gaseous Hf(OSi(CH3)(OSiH3)2)(CH3O)(MeCp)2 / ωB97X-D3(BJ) / dipole moment μ: 2.93 D
gaseous Gd(C5HMe4)3 (C5HMe4 has SMILES Cc1c(C)c(C)[cH-]c1C), from the R-3 crystal, 2 f.u. per primitive cell, hypothetical, assumed isostructural with the Y analogue / rev-vdW-DF2 / dipole moment μ: 0.03 D / lowest vibrational frequency in the harmonic approximation: 40 cm^-1 / mean Gd-C bond length: 2.736 angstrom
gaseous RuH(dmbd)(SH)(CO)2, dmbd: 2,3-dimethylbutadiene / ωB97X-D3(BJ) (remark: a species has a lower, rearranged form) / dipole moment μ: 5.30 D
gaseous GaC6H16NO, the monomer of Ga2(C2H6NO)2(Et)4 (C2H6NO has SMILES NCC[O-]), from the P21/c crystal, 2 f.u. per primitive cell, hypothetical, assumed isostructural with the Al analogue / rev-vdW-DF2 / dipole moment μ: 4.41 D / lowest vibrational frequency in the harmonic approximation: 39 cm^-1
gaseous MoO(SiHCl2)F3 / ωB97X-D3(BJ) / dipole moment μ: 1.06 D
gaseous SnH3Cl / ωB97X-D3(BJ) / dipole moment μ: 2.55 D
gaseous SiH2(NH2)2 / ωB97X-D3(BJ) / dipole moment μ: 0.73 D
gaseous Sc(SiH3)(acac)2, acac: acetylacetonate / ωB97X-D3(BJ) / dipole moment μ: 5.45 D